Computed values

- Ga dangling bond (backed by two As and one O) with Mg in place of the Ga near the interface of Al2O3 on cation-terminated In0.5Ga0.5As(001), 0.3 Å into the In0.5Ga0.5As from interface 2, the lower cation-terminated (001) face of In0.5Ga0.5As against Al2O3: DFT-r2SCAN (remark: one site in one model; the defect moves or rebonds away from this site; not checked against measurements) passivation reaction energy (negative if exothermic) exchanging atoms with hcp Mg and α-Ga (Fermi level at mid-gap of In0.5Ga0.5As) -1.48 eV